Computed values

tetragonal GaCu<sub>2</sub>Zr<sub>2</sub> (P4/mbm, tetragonal) by linear response in PBEsol => electron-phonon coupling λ 0.41
orthorhombic RhCoY<sub>2</sub>B<sub>4</sub> (Pmn2<sub>1</sub>, orthorhombic) by r2SCAN, from the Fermi surface => mean plasma frequency 0.95 eV
tetragonal Al<sub>2</sub>CuHf (P4/mmm, tetragonal) by r2SCAN => density 7.76 g/cm³, energy above competing phases 62 meV/atom, cohesive energy 4.75 eV/atom, states at Fermi level 0.32 per eV per atom
hexagonal RuBa<sub>3</sub>N<sub>3</sub> (P6<sub>3</sub>/m, hexagonal) by r2SCAN+rVV10 => theoretical band gap 0.00 eV